DFT results

When a freestanding nanowire (growth direction [2-1-10], diameter 0.95 nm) of Al3Ir in P63/mmc (20 atoms per repeat, as Al15Ir5, 300 K, current along the wire) is calculated with PBEsol on rescaled r2SCAN geometries (remark: not checked against measurements), the ballistic conductance is 4.38 G₀, the ballistic conductance per cross-sectional area is 0.475 ×10¹⁵ S/m², the ratio to the bulk's ballistic conductance per area is 1.77 and the ratio to the bulk's conductivity (at the same constant relaxation time) is 1.09.

When a free-standing 0.74 nm diameter [2-1-10] nanowire of Re in P63/mmc (8 atoms per repeat, 300 K, current along the wire) is calculated with PBEsol + non-self-consistent spin-orbit coupling on rescaled r2SCAN geometries (remark: not checked against measurements; partly reconstructed from the ideal cut), the ballistic conductance (Fermi level shifted by -0.2 eV) is 7.10 G₀, the ballistic conductance (Fermi level shifted by -0.1 eV) is 7.01 G₀, the ballistic conductance (Fermi level shifted by +0.1 eV) is 6.53 G₀ and the ballistic conductance (Fermi level shifted by +0.2 eV) is 7.11 G₀.

When a freestanding nanowire (growth direction [111], diameter 0.58 nm) of ScAl in Pm-3m (8 atoms per repeat, as Al4Sc4, 300 K, current along the wire) is calculated with r2SCAN (remark: not checked against measurements; partly reconstructed from the ideal cut; magnetic here, unlike the bulk, perhaps spuriously), the ballistic conductance is 1.13 G₀, the ballistic conductance per cross-sectional area is 0.333 ×10¹⁵ S/m², the ratio to the bulk's ballistic conductance per area is 0.874, the ratio to the bulk's conductivity (at the same constant relaxation time) is 0.793 and the share of the ballistic conductance in the majority spin channel is 56 %.

We ran PBEsol on rescaled r2SCAN geometries on a freestanding nanowire (growth direction [110], diameter 0.92 nm) of Pt2Si in I4/mmm (24 atoms per repeat, as Pt16Si8, 300 K, current along the wire) (remark: not checked against measurements; very sensitive to the Fermi level) and found that its ballistic conductance (Fermi level shifted by -0.2 eV) is 3.95 G₀, its ballistic conductance (Fermi level shifted by -0.1 eV) is 2.80 G₀, its ballistic conductance (Fermi level shifted by +0.1 eV) is 3.63 G₀ and its ballistic conductance (Fermi level shifted by +0.2 eV) is 4.08 G₀.

We ran r2SCAN on a free-standing 2.1 nm diameter [100] nanowire of PtAl in P213 (116 atoms per repeat, as Al58Pt58, 300 K, current along the wire) (remark: not checked against measurements; the k-mesh may miscount a channel) and found that its ballistic conductance (Fermi level shifted by -0.2 eV) is 8.06 G₀, its ballistic conductance (Fermi level shifted by -0.1 eV) is 7.81 G₀, its ballistic conductance (Fermi level shifted by +0.1 eV) is 5.25 G₀ and its ballistic conductance (Fermi level shifted by +0.2 eV) is 5.73 G₀.

We ran PBEsol + non-self-consistent spin-orbit coupling on rescaled r2SCAN geometries on a freestanding nanowire (growth direction [100], diameter 1.02 nm) of HfN in Fm-3m (32 atoms per repeat, as Hf16N16, 300 K, current along the wire) (remark: not checked against measurements) and found that its ballistic conductance (Fermi level shifted by -0.2 eV) is 8.95 G₀, its ballistic conductance (Fermi level shifted by -0.1 eV) is 9.75 G₀, its ballistic conductance (Fermi level shifted by +0.1 eV) is 10.9 G₀ and its ballistic conductance (Fermi level shifted by +0.2 eV) is 11.1 G₀.

When a freestanding nanowire (growth direction [110], diameter 0.46 nm) of Al2Sc in Fd-3m (5 atoms per repeat, as Al3Sc2, 300 K, current along the wire) is calculated with RPBE on rescaled r2SCAN geometries (remark: not checked against measurements), the ballistic conductance is 0.933 G₀, the ballistic conductance per cross-sectional area is 0.420 ×10¹⁵ S/m², the ratio to the bulk's ballistic conductance per area is 0.787, the ratio to the bulk's conductivity (at the same constant relaxation time) is 0.452 and the share of the ballistic conductance in the majority spin channel is 16 %.

When a freestanding nanowire (growth direction [100], diameter 0.45 nm) of ZrN in Fm-3m (6 atoms per repeat, as Zr3N3, 300 K, current along the wire) is calculated with r2SCAN (remark: not checked against measurements; magnetic here, unlike the bulk, perhaps spuriously; another spin state competes), the ballistic conductance (Fermi level shifted by -0.2 eV) is 1.00 G₀, the ballistic conductance (Fermi level shifted by -0.1 eV) is 1.09 G₀, the ballistic conductance (Fermi level shifted by +0.1 eV) is 1.50 G₀ and the ballistic conductance (Fermi level shifted by +0.2 eV) is 1.49 G₀.

When a freestanding nanowire (growth direction [100], diameter 0.46 nm) of W2N in I41/amd (6 atoms per repeat, as W4N2, 300 K, current along the wire) is calculated with PBEsol + non-self-consistent spin-orbit coupling on rescaled r2SCAN geometries (remark: not checked against measurements; run without spin, though it may be magnetic), the ballistic conductance (Fermi level shifted by -0.2 eV) is 2.76 G₀, the ballistic conductance (Fermi level shifted by -0.1 eV) is 2.10 G₀, the ballistic conductance (Fermi level shifted by +0.1 eV) is 2.09 G₀ and the ballistic conductance (Fermi level shifted by +0.2 eV) is 2.42 G₀.

We ran r2SCAN on a freestanding nanowire (growth direction [010], diameter 0.6 nm) of Cu3Al in Pmmn (with the a axis shorter than b, 12 atoms per repeat, as Al3Cu9, 300 K, current along the wire) (remark: not checked against measurements; partly reconstructed from the ideal cut) and found that its ballistic conductance is 4.61 G₀, its ballistic conductance per cross-sectional area is 1.27 ×10¹⁵ S/m², its ratio to the bulk's ballistic conductance per area is 1.35 and its ratio to the bulk's conductivity (at the same constant relaxation time) is 0.969.

When a freestanding nanowire (growth direction [100], diameter 2.03 nm) of TiSi2 in Fddd (with a the shortest axis and c the longest, 111 atoms per repeat, as Ti37Si74, 300 K, current along the wire) is calculated with RPBE on rescaled r2SCAN geometries (remark: not checked against measurements), the ballistic conductance (Fermi level shifted by -0.2 eV) is 22.7 G₀, the ballistic conductance (Fermi level shifted by -0.1 eV) is 21.5 G₀, the ballistic conductance (Fermi level shifted by +0.1 eV) is 20.3 G₀ and the ballistic conductance (Fermi level shifted by +0.2 eV) is 18.8 G₀.

When a freestanding nanowire (growth direction [111], diameter 0.74 nm) of Mo3Al in Pm-3n (24 atoms per repeat, as Al6Mo18, 300 K, current along the wire) is calculated with PBEsol on rescaled r2SCAN geometries (remark: not checked against measurements; functionals differ widely on its moments), the ballistic conductance is 3.80 G₀, the ballistic conductance per cross-sectional area is 0.703 ×10¹⁵ S/m², the ratio to the bulk's ballistic conductance per area is 1.41 and the ratio to the bulk's conductivity (at the same constant relaxation time) is 1.15.

When a freestanding nanowire (growth direction [111], diameter 0.43 nm) of TaC in Fm-3m (10 atoms per repeat, as Ta5C5, 300 K, current along the wire) is calculated with r2SCAN (remark: not checked against measurements; partly reconstructed from the ideal cut; magnetic here, unlike the bulk, perhaps spuriously; another spin state competes; a lower magnetic state may have been missed), the ballistic conductance is 1.00 G₀, the ballistic conductance per cross-sectional area is 0.538 ×10¹⁵ S/m², the ratio to the bulk's ballistic conductance per area is 0.473, the ratio to the bulk's conductivity (at the same constant relaxation time) is 0.297 and the share of the ballistic conductance in the better-conducting spin channel is 50 %.